Computed values

compound, space group, case, method, result
Mo, "Im-3m, No. 229", "ordered alloy with Hf substituting for 1 of 16 Mo atoms, neutral Mo15Hf cell of symmetry Pm-3m", PBEsol, mean lattice constant a (of the host's cell) 3.147 Å
aluminum nitride AlN, "P6_3mc, No. 186", "ordered alloy with Sn substituting for 1 of 8 Al atoms, wurtzite structure, neutral Al7SnN8 cell of symmetry Cm", r2SCAN, mean lattice constant a (of the host's cell) 3.164 Å; mean lattice constant b (of the host's cell) 3.148 Å; mean lattice constant c (of the host's cell) 5.146 Å; mean cell angle β (of the host's cell) 89.30 degrees; mean cell angle γ (of the host's cell) 119.82 degrees; magnetic moment of Sn 0.15 μB